Computed values

We ran r²SCAN on Hf1 N1 (P63mc, hexagonal) (under an applied pressure of 5 GPa) (remark: doubtful: it includes the strain energy of another functional's geometry) and found that its enthalpy relative to the P63/mmc structure is 552.3 meV/atom.

When Au1 I1 Te2 (Pmma, orthorhombic) (sheared by +4.5% between the [010] and [100] axes) is calculated with PET-OMAD-S (machine-learned potential), the energy relative to the unstrained cell is 1.587 meV/atom and the shear stress is 0.342 GPa.

We ran DFT-LDA on rock-salt SrTe (Fm-3m) and found that its Poisson's ratio (Hill average) is 0.251, its longitudinal speed of sound in a polycrystal is 3.710 km/s, its transverse speed of sound in a polycrystal is 2.139 km/s and its elastic Debye temperature is 216.4 K.

We ran GGA-PBEsol on Li2 O2 Ta1 (P-3m1, trigonal) (sheared by +3% between the [010] and [100] axes) and found that its energy relative to the unstrained cell is 1.089 meV/atom and its shear stress is 1.540 GPa.